At the PBEsol level, a Zn dopant on a B site in BS4SrY (P21/m, No. 11) (substitution level 1/4) shows a substitutional energy of 0.72 eV.
At the r²SCAN+D3(BJ)-ATM level, a Sn_In center in Li2InGaS4 (I-4) (1 in every 4 substituted) shows a substitutional energy of 1.78 eV.